We ran PBE on LiLaSnP2 (Pmmm) and found that its density of states N(E) averaged over approximately EF ± 0.4 eV is 0.309 states/eV per atom. When Al6P3As2Sb (C2) is calculated with PBEsol, the unit cell dimension a is 12.64 Å, the unit-cell edge length b is 5.651 Å, the lattice parameter c is 8.000 Å, the ρ is 3.224 g/cm3, the mean nearest-neighbour distance is 2.421 Å and the lattice angle β of the conventional cell is 108.5 degrees. We ran r2SCAN on the Ga2Al3P5(010) surface (Cm) (film 5.8 angstroms in thickness) and found that its CBM depth below vacuum is 5.0 eV. We ran r²SCAN+D3(BJ)-ATM on a neutral tin antisite on the copper site (Sn_Cu) in NiAs-type SnCu (32-atom simulation cell) and found that its density of states N(E) averaged over approximately EF ± 0.4 eV is 0.349 states/eV per atom. When the polar orthorhombic zirconium(IV) oxide(100) surface (film 7.8 angstroms in thickness) is calculated with PBE, the ionization energy is 7.3 eV. We ran HSE06@PBE on cristobalite-type germanium(IV) oxide (P41212) and found that its calculated bandgap is 5.4 eV. When GeO2 (rutile, P42/mnm) is measured, the band gap is 4.68 eV. We ran PBEsol on the (0001) surface of Gd2O3 (R-3c) (5.0 Å film) and found that its net magnetization is 2.8 μB per atom. When a sheet of HfSeS (P3m1) (3 layers) is calculated with PBE (remark: doubtful), the CBM depth below vacuum is 5.0 eV. When Ga2AlSbAs2 (P3m1) is calculated with PBEsol, the mean atomic volume is 25 Å3/atom. When a (110)-oriented film of boron antimonide (approx. thickness 8 Å, P instead of the outermost Sb) is calculated with HSE06, the CBM depth below vacuum is 4.5 eV. When a sheet of ZrSnN2Cl2 is calculated with BLYP, the enthalpy of formation is -0.9 eV atom⁻¹. We ran LDA on the (0001) surface of Mo3InSe3 (P63/m) (6.7 Å film) and found that its mean nearest-neighbour distance is 2.613 Å, its film thickness (nucleus to nucleus) is 4.481 Å and its closest atom–atom distance is 2.448 Å. When ScAlN2 (P4/mmm) is calculated with PET-MAD-S 1.6 (machine-learned potential), the mean atomic volume is 10 Å3/atom. We ran PBE+D3(BJ) on Hf2VS6 (C2/m) and found that its net magnetization is 0.1 μB per atom. When a 2D sheet of In2TeSe (R3m) (layer count 1) is calculated with r2SCAN (remark: doubtful), the CBM depth below vacuum is 4.0 eV. When SrCaPt2Cd (Imm2) is calculated with PBEsol, the mean atomic volume is 23 Å3/atom. We ran PBE+D3(BJ) on a 2D sheet of InGaSe2 (P3m1) (3-layer stack) and found that its energy of cleavage is 0.3 J/m2. We ran r2SCAN on B2 AlNi (Pm-3m) and found that its density of states N(E) averaged over approximately EF ± 0.2 eV is 0.415 states/eV per atom and its ⟨vF⟩ is 7.383 10⁵ m/s. When VW2Ge2Si4 (Fmmm) is calculated with PET-MAD-S 1.6 (machine-learned potential), the bulk modulus is 183 GPa. We ran PET-OMat-S+D3(BJ) (machine-learned potential) on GeSSe (P3m1) and found that its elastic tensor component C44 is 7.35 GPa and its isotropic Poisson ratio (VRH) is 0.299. When the Cd2AsBr(11-20) surface (P3m1) (film 4.4 angstroms in thickness) is calculated with HSE06, the calculated minimum direct band gap is 2.999 eV. We ran PBEsol on La2PN (P4/mmm) and found that its calculated bandgap is 0.0 eV. When the MgZn4SSe4(11-20) surface (R3m) (film 6.1 angstroms in thickness) is calculated with BLYP (remark: doubtful: it includes the strain energy of another functional's geometry), the surface energy σ is 0.4 J/m2. When NbSe2 (P63/mmc) is calculated with PBE+D3(BJ) (remark: doubtful), the density of states N(E) averaged over approximately EF ± 0.4 eV is 0.710 states/eV per atom. When Ta3SiGe5 (C2) is calculated with PBEsol, the enthalpy of formation is -0.3 eV atom⁻¹. We ran PBEsol on Zn4TeSe2S (P-42m) and found that its polycrystalline longitudinal elastic wave velocity vl is 4.397 km s⁻¹, its transverse sound velocity vt of the polycrystalline aggregate is 2.326 km s⁻¹ and its Debye temperature from elastic wave velocities is 272.6 K. We ran PBE on the (001) surface of rutile-type PdF2 (P42/mnm) (8.7 Å film) and found that its density of states N(E) averaged over approximately EF ± 0.2 eV is 0.837 states/eV per atom. When In10AlGaN12 (I-42m) is calculated with PBEsol, the alloy formation enthalpy from the P-4m2 parent compounds In5AlN6 and In5GaN6 is 0.213 meV/atom. We ran PBE on the AlBN2(010) surface (Cm) (film 5.4 angstroms in thickness) and found that its CBM depth below vacuum is 3.0 eV. When Fe4Ni (Fmmm) is calculated with SevenNet-0 (machine-learned potential) (remark: without LO-TO splitting), the highest Γ-point phonon frequency is 269 cm-1. When the HfTiN(010) surface (Cmmm) (film 15.1 angstroms in thickness) is calculated with PBE, the surface energy σ is 2.6 J/m2. We ran PBEsol on NiPd (P-3m1) and found that its density of states N(E) averaged over approximately EF ± 0.4 eV is 1.556 states/eV per atom, its spin polarisation of the electronic states near the Fermi level is -49.86 % and its highest spin moment of any atom is 0.807 μ_B.